BaNb4O6 (P4/mmm)
functional: DFT (r2SCAN)
root-mean-square Fermi velocity: 4.99 10⁵ m/s

Ni₃Pd₄ (R-3m)
functional: DFT (r2SCAN)
root-mean-square Fermi velocity: 6.02 10⁵ m/s
plasma frequency along a: 6.37 eV
plasma frequency along b: 6.37 eV
plasma frequency along c: 2.21 eV

Sc5SbTe4 (I4/m)
functional: DFT (r2SCAN)
root-mean-square Fermi velocity: 5.00 10⁵ m/s
plasma frequency along a: 4.11 eV
plasma frequency along b: 4.11 eV
plasma frequency along c: 4.53 eV

TiNi₄Zn₃ (Pmma)
functional: DFT (r2SCAN)
root-mean-square Fermi velocity: 3.88 10⁵ m/s
plasma frequency along a: 4.05 eV
plasma frequency along b: 2.36 eV
plasma frequency along c: 3.85 eV

TaV₃ (Fm-3m)
functional: DFT (r2SCAN)
root-mean-square Fermi velocity: 2.70 10⁵ m/s
plasma frequency along a: 3.76 eV
plasma frequency along b: 3.76 eV
plasma frequency along c: 3.76 eV

Sr₂IrGa (Amm2)
functional: DFT (r2SCAN)
root-mean-square Fermi velocity: 5.04 10⁵ m/s
plasma frequency along a: 3.63 eV
plasma frequency along b: 3.06 eV
plasma frequency along c: 2.00 eV

Ta₄Nb₂C₅ (C2/m)
functional: DFT (r2SCAN)
root-mean-square Fermi velocity: 4.63 10⁵ m/s
plasma frequency along a: 4.10 eV
plasma frequency along b: 3.98 eV
plasma frequency along c: 3.50 eV

YIr₂B₂C (I4/mmm)
functional: DFT (r2SCAN)
root-mean-square Fermi velocity: 6.50 10⁵ m/s
plasma frequency along a: 5.55 eV
plasma frequency along b: 5.55 eV
plasma frequency along c: 4.28 eV

AgSnTe₂ (P4/mmm)
functional: DFT (r2SCAN)
root-mean-square Fermi velocity: 6.91 10⁵ m/s
plasma frequency along a: 4.47 eV
plasma frequency along b: 4.47 eV
plasma frequency along c: 5.65 eV

Mg3TaIr4 (P4/mmm)
functional: DFT (r2SCAN)
root-mean-square Fermi velocity: 8.33 10⁵ m/s
plasma frequency along a: 4.84 eV
plasma frequency along b: 4.84 eV
plasma frequency along c: 5.85 eV

Rh₂TiSi (I4/mmm)
functional: DFT (r2SCAN)
root-mean-square Fermi velocity: 4.11 10⁵ m/s
plasma frequency along a: 1.95 eV
plasma frequency along b: 1.95 eV
plasma frequency along c: 4.60 eV

MgPt₅Be₄ (P4/mmm)
functional: DFT (r2SCAN)
root-mean-square Fermi velocity: 12.06 10⁵ m/s
plasma frequency along a: 6.42 eV
plasma frequency along b: 6.42 eV
plasma frequency along c: 6.23 eV